Simulation summary

GGA-PBEsol run on Mn7Zr6 [R-3m, No. 166], (10-11) facet, 8.4 Å slab (remark: doubtful: the cells may be in different spin or electronic states, so their differences needn't come from the stated change) finished: surface energy = 2.4 J/m²
r²SCAN run on TaRhSi [Pnma], (100) surface, 9.5 Å film finished: surface energy = 3.2 J/m²
HSE03+SOC run on NiSbAs [Pmn21], (110) surface, 8.9 Å film (remark: doubtful: it includes the strain energy of another functional's geometry) finished: surface energy = 0.6 J/m²
r²SCAN run on NiRh8 [I4/mmm, No. 139], (001) facet, 7.5 Å slab finished: surface energy = 2.6 J/m²
GGA-PBEsol run on Al2ZnNi2 [P-3m1, No. 164], (0001) facet, 4.9 Å slab finished: surface energy = 1.8 J/m²
r2SCAN+SOC run on ZnAu3Y4 [P4/mmm, No. 123], (110) facet, 12.6 Å slab (remark: doubtful: it includes the strain energy of another functional's geometry) finished: surface energy = 1.1 J/m²
PET-MAD-S 1.6 (machine-learned potential) run on Sr6Pt2Au [P-31m], (10-11) surface, 9.5 Å film finished: surface energy = 0.5 J/m²
PET-OMat-S (machine-learned potential) run on Al3RhRu2 [P-3m1, No. 164], (10-10) facet, 10.9 Å slab finished: surface energy = 2.5 J/m²
HSE12s run on SnTi2N [R3m, No. 160], (11-20) facet, 7.7 Å slab (remark: doubtful: it includes the strain energy of another functional's geometry) finished: surface energy = 1.5 J/m²
HSE run on InPd2Sb [P21/c, No. 14], (001) facet, 6.1 Å slab (remark: doubtful: it includes the strain energy of another functional's geometry) finished: surface energy = 1.1 J/m²
HSE run on Ga4NP2As [P3m1, No. 156], (11-20) facet, 7.4 Å slab (remark: doubtful: it includes the strain energy of another functional's geometry) finished: surface energy = 0.3 J/m²
GGA-PBEsol run on PdCa2H4 [I4/mmm, No. 139], (100) facet, 5.3 Å slab finished: surface energy = 1.1 J/m²
AM05 run on Ag3NiHf2 [P4mm, No. 99], (110) facet, 4.8 Å slab (remark: doubtful: it includes the strain energy of another functional's geometry) finished: surface energy = 1.7 J/m²
PET-OMat-S (machine-learned potential) run on In2Y6N [Fm-3m, No. 225], (111) facet, 5.5 Å slab finished: surface energy = 0.9 J/m²
r2SCAN+SOC run on Bi4Rh [P4/nbm, No. 125], (110) facet, 19.9 Å slab (remark: doubtful: it includes the strain energy of another functional's geometry) finished: surface energy = 0.4 J/m²
GGA-PBEsol run on CaSiN2 [I-42d, No. 122], (110) facet, 3.7 Å slab finished: surface energy = 1.6 J/m²